Within HSE, CrLa2O7Sb (Imma, #74) is found to have a sizes of the largest moments within atomic spheres (Cr) of 2.55 μB. Within HSE, FeNa2O6Ru (P2_1/c, #14) is found to have a sizes of the largest moments within atomic spheres (Fe) of 3.97 μB, a sizes of the largest moments within atomic spheres (Ru) of 0.54 μB and a sizes of the largest moments within atomic spheres (O) of 0.12 μB. Within HSE, CrMn5O24P6 (P1, #1) is found to have a sizes of the largest moments within atomic spheres (Mn) of 4.31 μB and a sizes of the largest moments within atomic spheres (Cr) of 2.41 μB. Within HSE, O4PTi (Pnma, #62) is found to have a sizes of the largest moments within atomic spheres (Ti) of 0.70 μB. Within HSE, Mn(HF2)F3 (C2/c) is found to have a sizes of the largest moments within atomic spheres (Mn) of 2.43 μB. Bi5CoFe4O15 (P1) was studied in HSE, where its sizes of the largest moments within atomic spheres (Fe) equals 3.81 μB, its sizes of the largest moments within atomic spheres (Co) equals 2.81 μB and its sizes of the largest moments within atomic spheres (O) equals 0.37 μB. Ba3Ga2NbO9 (P-3m1) was studied in HSE, where its sizes of the largest moments within atomic spheres (O) equals 0.33 μB. Within HSE, Mg2O8OsPa (Cmmm, #65) is found to have a sizes of the largest moments within atomic spheres (Os) of 0.40 μB. Within HSE, Cl5CuKTl2 (Ibam, #72) is found to have a sizes of the largest moments within atomic spheres (Cu) of 0.67 μB. Within HSE, MnO4Ta (P-1, #2) is found to have a sizes of the largest moments within atomic spheres (Mn) of 3.32 μB. La2MgMnO8Sr2 (C2/m, #12) was studied in HSE, where its sizes of the largest moments within atomic spheres (Mn) equals 2.54 μB. Within HSE, Bi5In2O12 (C2/m, #12) is found to have a sizes of the largest moments within atomic spheres (O) of 0.17 μB. Within HSE, Ag7IrF12 (P-1) is found to have a sizes of the largest moments within atomic spheres (Ir) of 0.53 μB and a sizes of the largest moments within atomic spheres (Ag) of 0.26 μB. F6Rb2U (Cmcm, #63) was studied in HSE, where its sizes of the largest moments within atomic spheres (U) equals 1.67 μB. Cl6IrKLi (P-31c, #163) was studied in HSE, where its sizes of the largest moments within atomic spheres (Ir) equals 0.59 μB. Within HSE, Mg3V2Si4O14 (C2/c) is found to have a sizes of the largest moments within atomic spheres (V) of 1.50 μB.